Calculated properties

Formula & Symmetry & Case & Functional & Remark & Electron effective mass [m_0] \\
\hline
TaNb2PO10 & P-4 & - & PBE & doubtful & 1.63 \\
ScYAl2O6 & P-3m1 & - & PBE & - & 0.42 \\
Ga3AlSb4 & Pmm2 & +1.5% uniaxial strain along [010], other dimensions held & mBJ & - & 0.15 \\
alpha-Na2CO3 & - & +3% biaxial strain in the (0001) plane & WC & - & 0.61 \\